When an Au-on-Al substitution (AuAl) in B2 nickel monoaluminide is calculated with r²SCAN (remark: not checked against measurements), the isotropic principal value of the elastic dipole (positive if it expands the crystal) is 5.2 eV.